* the reaction Si2H6* → 2 SiH3* on Mo(110) precovered with 10.7 F per nm², 1.12 nm² cell: harmonic transition-state theory on rev-vdW-DF2 (remark: this method missed its lab check on clean surfaces' barriers; the layer rearranges into a higher form than its reference, and a lower one may exist; an adsorbed state may be short-lived; the layer has a lower arrangement that the search missed; only an estimate, as no saddle converged; further bonds break past the saddle) log10(k_rev/s⁻¹) at 300 °C, per site at unit coverages -16.8
* the reaction CH3NH2* → CH2NH2* + H* on Si-terminated hexagonal MoSi2(10-11): harmonic transition-state theory on RPBE//rev-vdW-DF2 (remark: the surface itself rearranges) log10(k_rev/s⁻¹) at 300 °C, per site at unit coverages 1.2
* reaction SiH3SiH2SiH2* → SiH2SiH2* + SiH3* on Si/Ti-terminated C54-TiSi2(131) (axes a < b < c): harmonic transition-state theory on r2SCAN+rVV10//rev-vdW-DF2 (remark: the same calculation in rev-vdW-DF2 missed its lab check on barriers; the path may not begin at the reactant's pose) log10(k_rev/s⁻¹) at 300 °C, per site at unit coverages 1.1
* Al(CH3)3_ads + RuCl2(CO)3_ads → Al(CH3)3Cl_ads + RuCl(CO)3_ads over Ru(0001): harmonic transition-state theory on r2SCAN+rVV10//rev-vdW-DF2 (remark: the same calculation in rev-vdW-DF2 missed its lab check on barriers; a bond is so stretched that an adsorbate may be little more than its pieces; only an estimate, as no saddle converged; further bonds break past the saddle) log10(k_rev/s⁻¹) at 300 °C, per site at unit coverages -2.1